{"compound": "Ta2CN", "space_group": "P4/mmm", "system": "(1 1 0) facet", "method": "r²SCAN", "surface formation energy [J m-2]": 1.38}
{"compound": "Nb4SiC3 MAX phase", "system": "spin-orbit: if heavy", "method": "r²SCAN with the coupling to phonons", "Sommerfeld coefficient γ (r2SCAN, SOC-corrected where applicable) [mJ/(mol K²)]": 14.46}